Simulation summary

HSE predicts that ordered Mg<sub>0.5</sub>Hg<sub>0.5</sub>Te (P-4m2, No. 115) has a theoretical smallest direct gap of 1.41 eV.